DFT results

Calculations on ordered In0.4Ga0.6N [C2] (-3% [010] uniaxial strain) with DFT-LDA yield a hole effective mass (harmonic mean over directions) of 0.192 m_e.

With PBE0, we obtain for ordered Sn0.5Si0.5O2 [F-43m] a theoretical band gap E_g of 5.46 eV.

Calculations on Co2InCu [Cm] with r2SCAN meta-GGA yield a net magnetization of 0.81 μ_B/atom.

With PET-MAD-S 1.6 (machine-learned potential), we obtain for Li2HfWSe6 [R3] (remark: without LO-TO splitting) an ω_max(Γ) of 310 cm-1.

Calculations on a nanosheet of ordered GeSe0.5Te0.5 (biaxially strained in plane by +0.5%) with DFT-LDA yield a hole effective mass (harmonic mean over directions) of 0.093 m_e, an energy difference ΔE with respect to the unstrained lattice of 0.492 meV/atom and a mean normal membrane stress (tension positive) of 0.735 N/m.

With WC, we obtain for Al2PAs [R3m] (remark: without LO-TO splitting) an ω_max(Γ) of 421 cm-1.

Calculations on LiTi2Cr6O13 [R-3] with PBE+U yield a lattice constant a of 7.859 angstrom and a unit-cell parameter c of 14.01 angstrom.

With RPBE, we obtain for tetragonal perovskite calcium manganite a highest spin magnetic moment among all atomic sites of 2.483 Bohr magnetons. Measurements on CaMnO3 (perovskite, Pnma) find an ordered moment of 2.7 μB (for Mn, 97% of Mn as Mn4+).

With MS2, we obtain for ordered Ge0.8Si0.2 [I-4m2] a volume of 22.3 Å³/atom.

Calculations on InB3N3P [Pmm2] with MACE-MPA-0+D3(BJ) (machine-learned potential) yield a formation enthalpy of -0.13 eV per atom.

Calculations on Mg5ZnS6 [C2/m] (+2% [100] uniaxial strain) with r2SCAN meta-GGA yield a hole effective mass (harmonic mean over directions) of 0.708 m_e, an energy difference ΔE with respect to the unstrained lattice of 3.087 meV/atom and a uniaxial tensile stress (negative in compression) of 2.789 GPa.

With DFT (PBE), we obtain for SnGe2O6 [C2] (biaxially strained by +2.4% in the (001) plane) a hole effective mass (harmonic mean over directions) of 4.318 m_e, an energy difference ΔE with respect to the unstrained lattice of 2.158 meV/atom and a direction-averaged in-plane stress σ_ip (positive for tension) of 1.173 GPa.